formula & symmetry & theory & remark & top optical phonon [cm-1] \\
\hline
Pb$_{2}$CdI$_{6}$ & P$\bar{3}$1m, #162 & DFT-LDA & without LO-TO splitting & 132 \\